Calculated properties

Crystal, System, Method, Shortest bond length Ti-N [Å], Longest bond length Ti-N [Å], Bond length Ti-N (to the adsorbate) [Å]
bare TiN(100), "surface Ti atom (bonded to 5 N, and to N of the adsorbate; level with the adsorbate-free surface's top heavy atom; one of 3 alike) beside intact adsorbed HfCp(NMe2)3, coverage 0.86 per nm²", r²SCAN+rVV10, 2.10, 2.16, 2.27